First-principles data

At the HSE06 level, Ge diffusion along Si¹⁺–O–Si⁴⁺ at the Si(110)/SiO₂ interface (model D, crossing 11, Si–O–Si angle 130°) shows an E_form vs. the atom in crystalline Si of 3.53 eV and a migration energy of 0.759 eV.

At the PET-MAD (a learned potential) level, the Si jump along O-Si⁴⁺-O around site 8 (Si-O-Si bond angles of 134° and 125°) in Si(001)/SiO₂ interface model A strained by +0.7% shows an E_form vs. the atom in crystalline Si of 4.30 eV and an E_final − E_initial for the jump of -0.730 eV.

According to PET-MAD (a learned potential), As hopping along Si⁰-Si²⁺-O at a Si(001)/SiO2 interface, model A (entry 32: Si-Si 2.36 Å, Si-O-Si 142°) at +5.0% strain has an E_form vs. the atom in crystalline Si of 2.92 eV and an E_final − E_initial for the jump of -0.603 eV.